Computed values

Formula & System & Functional & Remark & Quadrupole coupling C_Q of ⁶⁷Zn [MHz] & Field-gradient asymmetry η \\
\hline
amorphous InGaZnO4 (cooled at 3 K/ps) & Zn atom (bonded to 4 O; 3.47 Å from the defect) at interstitial H (charge +1; as a hydroxyl; nearest metals In at 2.5 Å, In at 2.7 Å, In at 2.7 Å, Zn at 2.7 Å and Ga at 2.7 Å) & DFT (r2SCAN) & such values missed their lab check; a learned potential made the glass & 25.1 & 0.71 \\